Q: What does HISS give for PbCdSn2Te4 (P2/m)?
A: The volume is 31.4 Å³/atom.